Simulation summary

cubic indium(III) oxide, N_i, spin-1 center in the +1 charge state, symmetry close to C1 by PBEsol on HSE06 geometries => total spin population on the In atoms 0.09 electrons, total spin population on the N atoms 1.02 electrons, total spin population on the O atoms 0.89 electrons